With r²SCAN, we obtain for intermetallic KBaHg6 in P-6m2, no. 187 a reflectivity (450 nm) of 46 %, a reflectivity (550 nm) of 20 %, a reflectivity (633 nm) of 50 % and a reflectivity (650 nm) of 55 %.
With r²SCAN, we obtain for intermetallic NbVRu in P4/nmm, no. 129 a reflectivity (450 nm) of 62 %, a reflectivity (550 nm) of 60 %, a reflectivity (633 nm) of 56 % and a reflectivity (650 nm) of 56 %.
Calculations on BaAuGe in P213 with r²SCAN yield a reflectivity (450 nm) of 39 %, a reflectivity (550 nm) of 42 %, a reflectivity (633 nm) of 42 % and a reflectivity (650 nm) of 41 %.
Calculations on holmium aluminum germanide (HoAlGe) in Cmcm, no. 63 with r²SCAN yield a reflectivity (450 nm) of 53 %, a reflectivity (550 nm) of 51 %, a reflectivity (633 nm) of 55 % and a reflectivity (650 nm) of 55 %.
With r²SCAN, we obtain for intermetallic Sr4RhZn3 in Pmm2, no. 25 a reflectivity (450 nm) of 50 %, a reflectivity (550 nm) of 57 %, a reflectivity (633 nm) of 57 % and a reflectivity (650 nm) of 58 %.
Calculations on intermetallic Pd4Cu3Au2 in C2/m, no. 12 with r²SCAN yield a reflectivity (450 nm) of 53 %, a reflectivity (550 nm) of 59 %, a reflectivity (633 nm) of 63 % and a reflectivity (650 nm) of 64 %.
With r²SCAN, we obtain for SrAu4Sb in F-43m a reflectivity (450 nm) of 56 %, a reflectivity (550 nm) of 46 %, a reflectivity (633 nm) of 56 % and a reflectivity (650 nm) of 56 %.
Calculations on MgHfRuPt in F-43m with r²SCAN yield a reflectivity (450 nm) of 40 %, a reflectivity (550 nm) of 44 %, a reflectivity (633 nm) of 48 % and a reflectivity (650 nm) of 51 %.
Calculations on intermetallic YSc2Al in P4/mmm, no. 123 with r²SCAN yield a reflectivity (450 nm) of 44 %, a reflectivity (550 nm) of 53 %, a reflectivity (633 nm) of 62 % and a reflectivity (650 nm) of 63 %.
Calculations on intermetallic ZnIn4Ga in I422, no. 97 with r²SCAN yield a reflectivity (450 nm) of 89 %, a reflectivity (550 nm) of 89 %, a reflectivity (633 nm) of 89 % and a reflectivity (650 nm) of 89 %.
With r2SCAN+rVV10, we obtain for La4SbPTe2 in P2/m a reflectivity (450 nm) of 30 %, a reflectivity (550 nm) of 29 %, a reflectivity (633 nm) of 26 % and a reflectivity (650 nm) of 24 %.
With r²SCAN, we obtain for zirconium cobalt germanide (ZrCo2Ge2) in I4/mmm, no. 139 a reflectivity (450 nm) of 42 %, a reflectivity (550 nm) of 45 %, a reflectivity (633 nm) of 44 % and a reflectivity (650 nm) of 44 %.
Calculations on intermetallic BaCaAl in I4mm, no. 107 with r²SCAN yield a reflectivity (450 nm) of 48 %, a reflectivity (550 nm) of 54 %, a reflectivity (633 nm) of 61 % and a reflectivity (650 nm) of 62 %.
With r²SCAN, we obtain for hexagonal close-packed Y a reflectivity (450 nm) of 55 %, a reflectivity (550 nm) of 54 %, a reflectivity (633 nm) of 52 % and a reflectivity (650 nm) of 50 %.
Calculations on lanthanum yttrium selenide (La4YSe5) in I4/m, no. 87 with r2SCAN+rVV10 yield a reflectivity (450 nm) of 15 %, a reflectivity (550 nm) of 28 %, a reflectivity (633 nm) of 44 % and a reflectivity (650 nm) of 51 %.
Calculations on Hf4CN2 in C2/m, no. 12 with r²SCAN yield a reflectivity (450 nm) of 37 %, a reflectivity (550 nm) of 46 %, a reflectivity (633 nm) of 47 % and a reflectivity (650 nm) of 48 %.
With r²SCAN, we obtain for hafnium ruthenium antimonide (Hf3Ru4Sb) in R-3m, no. 166 a reflectivity (450 nm) of 51 %, a reflectivity (550 nm) of 48 %, a reflectivity (633 nm) of 54 % and a reflectivity (650 nm) of 55 %.
With r²SCAN, we obtain for intermetallic Sc2AgZn16 in R3m, no. 160 a reflectivity (450 nm) of 61 %, a reflectivity (550 nm) of 56 %, a reflectivity (633 nm) of 55 % and a reflectivity (650 nm) of 55 %.
With r²SCAN, we obtain for intermetallic Zn2Ga2Al3 in C2/m, no. 12 a reflectivity (450 nm) of 90 %, a reflectivity (550 nm) of 89 %, a reflectivity (633 nm) of 87 % and a reflectivity (650 nm) of 87 %.
Calculations on intermetallic ScRhGa5 in P4/mmm, no. 123 with r²SCAN yield a reflectivity (450 nm) of 53 %, a reflectivity (550 nm) of 59 %, a reflectivity (633 nm) of 57 % and a reflectivity (650 nm) of 57 %.
With r²SCAN, we obtain for CaYPt2 in Pmn21 a reflectivity (450 nm) of 47 %, a reflectivity (550 nm) of 48 %, a reflectivity (633 nm) of 52 % and a reflectivity (650 nm) of 51 %.
Calculations on intermetallic Y2Au3Ga in Pmm2, no. 25 with r²SCAN yield a reflectivity (450 nm) of 42 %, a reflectivity (550 nm) of 51 %, a reflectivity (633 nm) of 57 % and a reflectivity (650 nm) of 58 %.
Calculations on calcium rhodium germanide (CaRh3Ge6) in Cmcm, no. 63 with r²SCAN yield a reflectivity (450 nm) of 48 %, a reflectivity (550 nm) of 47 %, a reflectivity (633 nm) of 50 % and a reflectivity (650 nm) of 50 %.
With r²SCAN, we obtain for intermetallic CuIn3Sn in C2/m, no. 12 a reflectivity (450 nm) of 81 %, a reflectivity (550 nm) of 82 %, a reflectivity (633 nm) of 83 % and a reflectivity (650 nm) of 83 %.